Computed values

formula; space group; theory; result
Ba3HfNb2O9; P4/mmm; SevenNet-l3i5 (machine-learned potential); "Hill-averaged shear modulus GH 80.24 GPa; aggregate Young's modulus Y (VRH) 206.6 GPa; polycrystalline Poisson's ratio ν (Hill average) 0.288; longitudinal acoustic velocity (polycrystalline average) 6.197 km/s; S-wave velocity of the polycrystalline material 3.384 km/s; Debye characteristic temperature from elastic data 460.3 K"
CsMoF3; Pm-3m; CHGNet 0.3.0 (machine-learned potential); "Hill-averaged shear modulus GH 20.14 GPa; aggregate Young's modulus Y (VRH) 55.17 GPa; single-crystal elastic constant C11 95.14 GPa; single-crystal elastic constant C12 58.13 GPa; single-crystal elastic constant C44 21.31 GPa; polycrystalline Poisson's ratio ν (Hill average) 0.369"